crystal, space group, theory, result
Rb2MgSiS4, C2, DD-r²SCANH with spin-orbit coupling, calculated E_g 5.65 eV
Ba2Ni2O5, Amm2, a study of an altermagnet's splitting in HSE06 (with r²SCAN+U's k-mesh correction), HSE06-calculated average altermagnetic (AM) splitting of opposite-spin bands 0.014 eV
C14 ReBe2, -, PBE, volume per atom 9.8 Å^3/atom
Al2(BO3)F3, P321, r2SCAN, E_form -3.37 eV/atom